According to PET-OMAD-S (machine-learned potential), Ag3Sb (Pmm2) (+1% biaxial strain in the (001) plane) has an energy relative to the unstrained cell of 0.884 meV/atom and a mean in-plane stress, positive in tension of 0.738 GPa.
At the PBE+D3(BJ) level, In2SeS (R3m) (+1.12% shear strain between [1-100] and [0001]) shows an energy relative to the unstrained cell of 0.111 meV/atom and a shear stress of 0.127 GPa.
At the DFT (PBEsol) level, TaNb2N3 (P-6m2) (uniaxial strain ∥ [11-20]: -2%) shows a volume of 10.5 Å³ per atom.
According to HSE06@PBE, K4SnO4 (potassium orthostannate) (P-1) (-1% equibiaxial strain in (001)) has a computed band gap of 4.11 eV.
According to PET-OMat-S (machine-learned potential), PdNiSn2 (Pmc21) (uniaxial strain ∥ [010]: -3%) has an energy relative to the unstrained cell of 2.297 meV/atom and a uniaxial stress, positive in tension of -1.296 GPa.
At the SevenNet-l3i5+D3(BJ) (machine-learned potential) level, InGa2As3 (P63mc) shows a shear modulus (Hill average) of 24.85 GPa, a Young's modulus (Hill average) of 64.97 GPa, an elastic constant C11 of 90.20 GPa, an elastic constant C12 of 39.56 GPa, an elastic constant C13 of 35.57 GPa and an elastic constant C33 of 104.3 GPa.
At the DFT-LDA level, InGaPAs (P3m1) (-2.4% biaxial strain in the (0001) plane) shows a lowest optical phonon at the zone centre (negative if imaginary) of 48.97 cm⁻¹.
When MnCO3 (R-3c) is measured, the ordered moment is 5 μB (calcite, for Mn). At the DFT (PBE) level, rhodochrosite (MnCO3) (R-3c) (remark: not the ground state) shows a largest spin moment on one atom of 4.243 μB.